{"formula": "bare bixbyite In2O3(111)", "case": "recoil ejection of In from the surface, In held by 5 In-O bonds to the surface, 0.87 Å below the outermost atom, knocked at 25° to the outward normal with a random open azimuth, 17.47 eV recoil, single trajectory, 1.78 nm² slab cell, 0 K", "xc": "r2SCAN molecular dynamics", "maximum force opposing ejection of the In atom [eV/Å]": 3.45, "height gained by the indium atom at the force maximum [angstrom]": 2.63, "polar emission angle as the In comes clear of the surface [°]": 37, "surface-parallel component of the In kinetic energy at escape [eV]": 1.45, "kinetic energy of the substrate when In clears the surface [eV]": 1.41, "largest displacement of any substrate atom when the indium atom breaks free of the surface [angstrom]": 1.71}